DFT results

According to HSE, polar orthorhombic (Pca21) ZrO2 with Cr on 6.25% of the cation sites and compensating vacancies on 1.56% of the O sites (stress-free, one quasi-random Zr30Cr2O63 cell) (remark: not checked against measurements) has a calculated band gap (counting any defect levels) of 4.4 eV.
At the HSE06 on r2SCAN+rVV10 geometries level, dual cation-doped m-ZrO2 (P21/c) with La on 12.5% and Ce on 6.25% of cation sites and charge-compensating vacancies on 3.12% of O sites (stress-free, one quasi-random Zr26La4Ce2O62 cell) (remark: not checked against measurements; the polar phase is strongly distorted) shows a highest filled level relative to the polar Pca21 phase's (aligned at the anions) of -0.10 eV and a lowest empty level relative to the polar Pca21 phase's (aligned at the anions) of 0.24 eV.
According to RPBE//rev-vdW-DF2, the conversion of Al(N(CH3)2)2* and ScI3* into Al(N(CH3)2)2I* and ScI2* on aluminum/scandium-terminated Al3Sc(111) (remark: this method puts whole depositions too far uphill) has a reaction energy (each species adsorbed separately) of 1.04 eV.
At the a mean-field microkinetic model on rev-vdW-DF2 (worse than guessing on published processes) level, thermal ALD of RhSi on Si-terminated MnP-type RhSi(011) (axes b < a < c) from Rh(acac)(CO)2, then SiH2Cl2 (doses: 10 Pa for 2 s then 100 Pa for 10 s, with 5 s purges, acac: acetylacetonate) (remark: this model missed its lab check; growth from the precursor alone may be false; the precursor already loosens a ligand as it lands; the model has no sink for the precursor's carbon, so any that stays limits growth; no sign that the precursor is stable; some by-products' volatility is assumed; rests on which adsorbates are assumed to crowd each other; the precursor may go on decomposing, so the real window may end far lower; the film may be impure) shows a highest temperature of the ALD window (scanned from 50 to 400 °C) of 400 °C.
At the transition-state theory on r2SCAN+rVV10 level, NH3 adsorbed on a full inhibitor layer of acetylacetone (enol) (bound by Hacac → C5H7O2* + ½ H2; 2.7 per nm²) on clean copper (111) surface (1.48 nm² cell, gas at 10 Pa) (remark: this method missed its lab check on layers' densities and losses; includes a rearrangement of the surface) shows a log10 of the equilibrium fractional coverage by the intact molecule, ignoring reactions (250 °C) of -6.6.
At the ωB97M-V//ωB97X-D3(BJ) level, the gas-phase reaction Mo(CO)5 + cyclo[NHSiH2NHSiH2] → MoH(cyclo[NSiH2NHSiH2])(CO)5 (second reactant: a molecular model of a silazane ring of two Si; surface modeled: silicon nitride) shows a Eckart tunneling factor at the highest transition state (100 °C) of 2.2, a Eckart tunneling factor at the highest transition state (200 °C) of 1.6, a Eckart tunneling factor at the highest transition state (300 °C) of 1.4 and a Eckart tunneling factor at the highest transition state (400 °C) of 1.3.
At the transition-state theory on rev-vdW-DF2//r2SCAN+rVV10 level, the reaction [C6H6N]* + Mo(PhEt)2 → [C6H6N]Mo(PhEt)* + PhEt (Mo(PhEt)2 = bis(ethylbenzene)molybdenum) at a full inhibitor layer of aniline (bound by aniline + OH* → C6H6N* + H2O; 4.5 per nm²) on amorphous Al2O3 with 7.2 OH per nm² (1.11 nm² cell, gas at 10 Pa) (remark: not checked against measurements; crowded by its periodic images; from a constrained structure, not a true saddle; one patch of a glass that a learned potential made; the slab has a lower form; with estimated vibrations) shows a Arrhenius activation energy of the reaction from the adsorbed state (250 °C) of 4.28 eV and a log10 of the rate constant of the reaction from the adsorbed state in s⁻¹ (250 °C) of -29.0.
At the r²SCAN level, a copper dopant on a nickel site (Cu_Ni) in NiSi (nickel monosilicide) (space group Pnma, No. 62) (rich limits set by the pure elements or spontaneous vacancies, ignoring other compounds) (remark: not checked against measurements) shows a solution energy (Ni-rich, Cu from bulk Cu) of 1.36 eV and a solution energy (Si-rich, Cu from bulk Cu) of 0.42 eV.
At the ωB97M-V//r2SCAN+rVV10 level, butanoic acid adsorbed on non-crystalline Si3N4 with 4.3 surface NH2 and 4.3 surface NH per square nanometer (1.16 nm² cell) (remark: not checked against measurements; one patch of a glass that a learned potential made; the slab has a lower form) shows a molecular adsorption energy (negative if bound) of -1.08 eV.
At the GGA-PBEsol level, cation–anion codoped Pca2₁ Hf0.5Zr0.5O2 (Gd on 6.25% of cation sites, F on 3.12% of anion sites) (stress-free, one quasi-random Hf15Zr15Gd2O62F2 cell, uniform polarization reversal with the polar and spacer layers swapping roles) (remark: not checked against measurements) shows a switching barrier of 68.2 meV per formula unit, an energy of the reversed state relative to the start, with the dopants left in place of 35.9 meV per formula unit and a spontaneous polarization (half the charge switched along c) of 51.3 μC/cm².
According to r2SCAN+rVV10, an O atom (in CHO2; bonded to C, and to In of the surface) of reacted HCOOH (split into CHO2 (on In and Zn) and H (on O)) on bare a-InGaZnO4 surface (coverage 0.86 per nm²) (remark: one small patch, and a learned potential made the glass; other products may be lower) has a bond length O-C of 1.25 Å, a bond length O-In (to the surface) of 2.20 Å and a height above the adsorbate-free surface's top heavy atom of 0.4 Å.
According to HSE06 on r2SCAN geometries, an O atom (bonded to 1 In and 3 Zn; 3.57 Å from the defect) at interstitial H (charge -1; as H on metal; nearest metals Zn at 1.8 Å, In at 1.8 Å, Ga at 2.3 Å, Zn at 2.6 Å and In at 3.5 Å) in amorphous oxide with a metal composition of In:Ga:Zn = 3:1:2 (remark: such values missed their lab check; a learned potential made the glass; usually not the lowest form at this charge) has a quadrupole coupling C_Q of ¹⁷O of -3.99 MHz.
At the transition-state theory on HSE06-D3(BJ)//r2SCAN+rVV10 level, tetrakis(tert-butoxo)hafnium adsorbed on a full inhibitor layer of bis(dimethylamino)dimethylsilane (bound by SiMe2(NMe2)2 + H* → SiC4H12N* + C2H7N; 1.7 per nm²) on a-HfO2 (6.7 OH/nm²) (1.19 nm² cell) (remark: not checked against measurements; crowded by its periodic images; one patch of a glass that a learned potential made; with estimated vibrations) shows a Arrhenius activation energy of molecular desorption (250 °C) of 1.16 eV, a log10 of the rate constant of molecular desorption in s⁻¹ (150 °C) of 6.9, a log10 of the rate constant of molecular desorption in s⁻¹ (250 °C) of 9.6 and a log10 of the rate constant of molecular desorption in s⁻¹ (350 °C) of 11.4.
According to r2SCAN-D4/SMD//B3LYP-D4, the aqueous oxidation of the Si-H bond of Si(OH)-H on an edge of a ten-atom cage cut from silicon and capped with H, as on a (100) face (a cluster model of silicon) by HO2⁻ (3 further explicit waters, etchant at 1 mol/L, multistep oxidation) (remark: this method missed its lab check) has a Gibbs energy of the reactant complex relative to the separated reactants (25 °C) of -19.6 kJ/mol, a Gibbs energy of the first transition state relative to the separated reactants (Si-O forms, 25 °C) of 19.7 kJ/mol, a Gibbs energy of the intermediate relative to the separated reactants (adduct, 25 °C) of -4.4 kJ/mol, a Gibbs energy of the second transition state relative to the separated reactants (H-O forms, Si-H breaks, O-O breaks and H transfer, 25 °C) of 2.0 kJ/mol and a Gibbs energy of the product complex relative to the separated reactants (25 °C) of -451.3 kJ/mol.
According to ωB97M-V/SMD//B3LYP-D4, the aqueous cleavage of the Si-Si bond of Si(OH)3-SiH2OH (a cluster model of silicon) by water (3 further explicit waters, in pure water, associative path) (remark: this method missed its lab check) has a Gibbs energy of the product complex relative to the separated reactants (25 °C) of -118.0 kJ/mol.
At the DD-PBE0 on r2SCAN+rVV10 geometries level, perovskite LaLuO3 ((001) film at -1% biaxial strain, space group P21/m) (remark: not checked against measurements; 4f levels left out) shows a calculated band gap of 7.0 eV.